Calculated properties

TiN (100), bare, reaction Ta(NMe2)5 → Ta(NMe2)4* + NMe2* (Ta(NMe2)5 = pentakis(dimethylamido)tantalum), 1.16 nm² supercell, gas pressure 10 Pa; transition-state theory on r²SCAN+rVV10 (remark: this method missed its lab check on sticking probabilities; crowded by its periodic images; the product can fall back, so it assumes a further step that takes 1 s); log10 of the net rate per site in s⁻¹ at 150 °C, for this reaction in the absence of competing ones: -0.7; log10 of the net rate per site in s⁻¹ at 250 °C, for this reaction in the absence of competing ones: -1.8; log10 of the net rate per site in s⁻¹ at 350 °C, for this reaction in the absence of competing ones: -4.4; log10 of the net rate per site in s⁻¹ at 450 °C, for this reaction in the absence of competing ones: -6.3
substitutional potassium on an tantalum site in a-TaN, site-averaged; PBEsol on r²SCAN geometries (remark: not checked against measurements; a learned potential made the glass; other atoms move most in some hops; some hops don't start from their lowest state; some hops differ from the host atom's; only 1 site gave a value; sites were chosen for an easy hop of the host's atom); vacancy-hop activation energy relative to Ta self-diffusion (migration barrier difference minus binding energy): -2.06 eV
Sm-doped m-HfO2 (P21/c), 18.8 cat% Sm, with 4.69% compensating O vacancies, cell and ions relaxed to zero stress, single Hf26Sm6O61 SQS cell; r²SCAN+rVV10 (remark: not checked against measurements; the polar phase is strongly distorted); energy relative to the polar orthorhombic Pca2_1 phase: 8.5 meV per formula unit
gas-phase reaction MoOCl4 → MoOCl3 + Cl; a collision-limit estimate on r²SCAN-D4//PBE0-D3(BJ) with Lindemann falloff (remark: not checked against measurements); common logarithm of an upper bound to k in s⁻¹ at 300 °C, N2 bath gas at 100 Pa: -4.3